## gaseous SbCl2, name: antimony dichloride
CCSD(T)//ωB97X-D3(BJ) results
remark: not checked against measurements; a ground state's spin is unsure
adiabatic electron affinity (AEA): 1.89 eV
anion vertical detachment energy: 1.98 eV

## gaseous MoF3, name: molybdenum trifluoride
CCSD(T)//ωB97X-D3(BJ) results
remark: not checked against measurements; a ground state's spin is unsure
adiabatic electron affinity (AEA): 1.28 eV
anion vertical detachment energy: 2.33 eV

## gaseous Si(CH2tBu)F3, name: trifluoro(neopentyl)silane
B2GP-PLYP-D3(BJ)//ωB97X-D3(BJ) results
remark: the ion is at best metastable; a dipole-bound anion wouldn't show in this basis
adiabatic electron affinity (AEA): -0.92 eV

## gaseous Si(iBu)F3, name: trifluoro(isobutyl)silane
B2GP-PLYP-D3(BJ)//ωB97X-D3(BJ) results
remark: the ion is at best metastable; a dipole-bound anion wouldn't show in this basis
adiabatic electron affinity (AEA): -0.92 eV

## gaseous V(OH)2, name: dihydroxovanadium
CCSD(T)//ωB97X-D3(BJ) results
remark: not checked against measurements; a ground state's spin is unsure
adiabatic electron affinity (AEA): 0.22 eV
anion vertical detachment energy: 0.21 eV

## gaseous Si(NC4H8), name: (pyrrolidino)silicon
B2GP-PLYP-D3(BJ)//ωB97X-D3(BJ) results
remark: not checked against measurements; a ground state's spin is unsure
adiabatic electron affinity (AEA): 0.11 eV
anion vertical detachment energy: 0.35 eV

## gaseous SiH3I, name: iodosilane
PBE0-D3(BJ)//ωB97X-D3(BJ) results
remark: not checked against measurements
adiabatic electron affinity (AEA): 0.44 eV
anion vertical detachment energy: 2.03 eV

## gaseous GaMe2(OtBu), name: (tert-butoxo)dimethylgallium
ωB97M-V//ωB97X-D3(BJ) results
remark: not checked against measurements; the ion is at best metastable
adiabatic electron affinity (AEA): 0.00 eV
anion vertical detachment energy: 0.99 eV